Calculations on ordered Ge0.4Si0.6 (space group #8) (-1% (010) biaxial strain) with GGA-PBEsol yield a distance from Si to its farthest first-shell neighbor of 2.398 Å and an ε_zz (z normal to the (010) plane) of 0.542 %.
Calculations on cubic perovskite IrSrO3 (space group #221) with GGA-PBEsol yield a density of states within about 0.2 eV of the Fermi energy of 0.872 states/eV per atom.
Calculations on ordered In0.75Al0.25N (space group #12) (uniaxially strained by +1% along [010]) with HSE06@PBE yield a calculated bandgap of 1.3 eV.
Calculations on SiGeN2F2 (space group #65) with PBE+D3(BJ) (remark: doubtful) yield a minimum distance from N to its nearest neighbors of 1.798 Å.
With MACE-MPA-0 (machine-learned potential), we obtain for ScYTa2O8 (space group C2) a V/N of 12 Å^3/atom.
With GGA-PBEsol, we obtain for ordered Sc0.6Al0.4N (space group #71) (+0.5% (001) biaxial strain) a unit-cell parameter a of 3.061 Å, a lattice parameter b of 4.409 Å, a c lattice constant of 15.19 Å, a density of 4.194 g cm⁻³, a mean nearest-neighbour (NN) spacing of 2.124 Å and a minimum distance from N to its nearest neighbors of 2.085 Å.
With SevenNet-l3i5 (machine-learned potential), we obtain for Ni3Co3FeMn (space group #115) (-2% (001) biaxial strain) a V/N of 11 Å^3/atom.
Calculations on ordered HgSe0.8Te0.2 (space group #119) with PET-OMat-S+D3(BJ) (machine-learned potential) yield a G_VRH of 13.32 GPa, an isotropic Young's modulus in the Voigt–Reuss–Hill (VRH) scheme of 36.44 GPa, a C11 of 69.54 GPa, a C12 of 27.17 GPa, a C13 of 41.17 GPa and a C33 of 54.62 GPa.
Calculations on ilmenite-type zinc metagermanate (space group #148) with HSE06@PBE yield a calculated bandgap of 4.3 eV.
With GGA-PBEsol, we obtain for a free-standing 2D crystal of PtSnSe4 (remark: without LO-TO splitting) a highest optical phonon frequency at Γ of 237 cm-1.
Calculations on rocksalt barium sulfide (space group #225) (+1% (001) biaxial strain) with GGA-PBEsol (remark: doubtful) yield a m_e* of 0.42 mₑ.
Calculations on CSi9 (space group #119) with vdW-DF-cx (remark: doubtful: it includes the strain energy of another functional's geometry) yield a formation energy from the elements of 0.2 eV/atom.
With MACE-MPA-0 (machine-learned potential), we obtain for Si2C3 (space group #74) (at p = 6 GPa) (remark: doubtful: it relaxed to a cell whose proportions differ from the given one's by over 8%) a V/N of 9 Å^3/atom.
Calculations on zinc-blende AlP (space group F-43m) with GGA-PBE yield a V/N of 21 Å^3/atom.
With GGA-PBE, we obtain for Fe2PtNi5 (space group Pmmm) (on the lattice of Fe2CoNi5) a total magnetic moment per atom of 1.2 μB per atom.
Calculations on Ni2Fe3 (space group #123) with SevenNet-0 (machine-learned potential) yield a V/N of 11 Å^3/atom.